rocksalt sodium fluoride (+1.5% equibiaxial strain in (111), other strain components zero) was studied in DFT-PBEsol, where its ⟨d_NN⟩ equals 2.337 Å, its shortest bond length from Na to its first coordination sphere equals 2.337 Å and its maximum first-shell bond length around sodium equals 2.337 Å.
Lu2ScMg9 (P-3m1) was studied in PW91, where its DOS near E_F (about ±0.4 eV) equals 0.800 states/eV per atom.
B2 nickel monoaluminide was studied in DFT-PBE, where its theoretical density equals 5.879 g/cc, its ⟨d_NN⟩ equals 2.505 Å, its unit cell dimension a equals 2.893 Å and its mean Al-site bond distance (CN = 8) equals 2.505 Å. Experiment gives NiAl (Pm-3m) a density of 5850 kg/m³ and a = 2.88 Å (B2, kappa-iii precipitate in cast nickel-aluminium bronze).
Within DFT-PBE, zirconium platinum germanide (ZrPtGe) (F-43m, No. 216) is found to have a CBM effective mass of 1.12 m₀.